| crystal | space group | case | method | remark | result |
|---|---|---|---|---|---|
| Si (silicon) | - | substitutional gold neighboring substitutional aluminum, charge +1, spin 1/2, about Cs symmetry, nucleus: Si with 3 Si at 2.34 to 2.36 Å and 1 Au at 2.42 Å, with the most spin | HSE06 hybrid DFT | - | net spin on the atom (in its Voronoi cell) 0.213 electrons; net s spin on the atom (in its PAW sphere) 0.008 electrons; net p spin on the atom (in its PAW sphere) 0.086 electrons; net d spin on the atom (in its PAW sphere) 0.001 electrons |
| β-silicon nitride | - | hydrogen interstitial, charge 0, spin 1/2, about C3h symmetry, nucleus: Si with 4 N at 1.73 to 1.74 Å, 2.68 Å from the atom with the most spin, mean of 3 alike | DD-PBE0 on HSE06 geometries | this charge is never the stable one | net spin on the atom (in its Voronoi cell) -0.001 electrons |
| monoclinic HfO2 | P21/c | interstitial Ru, charge +1, spin 1/2, about Ci symmetry, nucleus: Hf with 7 O at 2.04 to 2.24 Å, 7.03 Å from the atom with the most spin, mean of 2 alike | PBEsol on HSE06 geometries | - | net spin on the atom (in its Voronoi cell) 0.000 electrons |
| alpha-quartz SiO2 | P3221 | interstitial Ag, charge +2, spin 1/2, about C2 symmetry, nucleus: Si with 4 O at 1.57 to 1.69 Å, 2.88 Å from the atom with the most spin, mean of 2 alike | HSE06 hybrid DFT | - | net spin on the atom (in its Voronoi cell) -0.002 electrons; net s spin on the atom (in its PAW sphere) -0.001 electrons; net p spin on the atom (in its PAW sphere) -0.001 electrons; net d spin on the atom (in its PAW sphere) -0.001 electrons |
| 4H-silicon carbide | - | vacant silicon site neighboring antisite carbon on the silicon sublattice, 4H polytype, charge -1, spin 3/2, on the hexagonal site of Si and the quasi-cubic site of Si, about Cs symmetry, nucleus: Si with 4 C at 1.82 to 1.90 Å, 3.79 Å from the atom with the most spin, mean of 2 alike | DD-PBE0 on HSE06 geometries | - | net spin on the atom (in its Voronoi cell) 0.007 electrons |